First-principles data

| Compound | Space group | System | expt. | Functional | Result |
|---|---|---|---|---|---|
| Pd6Bi2As | P-62m | - | - | r2SCAN meta-GGA | atomic volume 18.1 Å³/atom |
| Fe4RuSi5 | P4/mmm, No. 123 | - | - | r2SCAN meta-GGA | formation enthalpy -0.31 eV atom⁻¹ |
| spinel MgRh2O4 | - | - | - | r2SCAN meta-GGA | calculated density 6.26 g/cm³; formation energy with respect to competing phases -8 meV atom⁻¹; cohesive energy of the solid 4.92 eV atom⁻¹ |
| LaReSi | P4/nmm | - | - | r2SCAN meta-GGA | net magnetization 0.00 μB per atom |
| KZr3Se4 | P-6m2, No. 187 | (0001) surface | - | r2SCAN meta-GGA | E_vac − EF 2.09 eV |
| hexagonal ZnS | - | - | band gap 3.91 eV (2H, 2 K, gap at Gamma) | HSE06 hybrid DFT | calculated band gap 3.44 eV |
| ThOI2 | P63/mmc, No. 194 | - | - | r2SCAN+rVV10 | interlayer sliding barrier 1.17 meV/Å²; sliding energy barrier (higher value if there are two interlayer gaps) 1.17 meV/Å² |
| FeBe3 | Pm-3m, No. 221 | (111) surface, without spin polarization | - | DFT (PBE) | E_vac − EF 5.18 eV |
| SnSe with 10^19.95 sodium dopant atoms per cubic centimetre, synthesized at 700 °C with the anion share set to 1 | - | - | - | HSE (33% exact exchange) defect energies in mass action | log10 of the hole concentration in cm⁻³ 20.07; log10 dopant solubility [cm^-3] 20.07; chemical-potential supersaturation -0.0423 eV |
| Ba2YAlPo5 | Cmc21 | - | - | HSE06 hybrid DFT | calculated band gap 1.14 eV |
| PrFe2Si2 | I4/mmm, No. 139 | - | - | r2SCAN meta-GGA | formation enthalpy -0.50 eV atom⁻¹ |
| Bi2(SO4)3 | R-3, No. 148 | - | - | r2SCAN meta-GGA | net magnetization 0.00 μB per atom |